Calculated properties

BiInGa2O6 (space group P-3m1, No. 164) / LDA / hole effective mass (harmonic mean over directions): 1.925 m_0 / polycrystalline shear modulus in the Voigt-Reuss-Hill approximation: 64.52 GPa / Hill Young's modulus EH: 173.0 GPa / elastic stiffness c11: 241.5 GPa / elastic stiffness c12: 141.7 GPa
SrPbTi2O6 (space group I-42m, No. 121) / LDA (remark: doubtful) / hole effective mass (harmonic mean over directions): 1.052 m_0
Li5PS4Cl2 (space group Amm2, No. 38) / PBE / hole effective mass (harmonic mean over directions): 1.496 m_0
rhombohedral In2O3, biaxially strained by +3% in the (0001) plane / PBEsol (remark: doubtful) / hole effective mass (harmonic mean over directions): 2.405 m_0 / strain energy per atom: 20.89 meV per atom
HgMg4Te5 (space group I-4, No. 82) / r²SCAN / hole effective mass (harmonic mean over directions): 0.404 m_0
W2S3Te (space group Imm2, No. 44), (010)-plane biaxial strain: +2.4%, cell clamped out of plane / PBE+D3(BJ) / hole effective mass (harmonic mean over directions): 0.778 m_0 / strain energy per atom: 16.77 meV per atom / average in-plane stress (tensile positive): 5.600 GPa
BaSr2Cl6 (space group P-6, No. 174) / BLYP (remark: doubtful) / hole effective mass (harmonic mean over directions): 1.401 m_0
WO2F2 (space group Pmc21) / LDA / hole effective mass (harmonic mean over directions): 1.594 m_0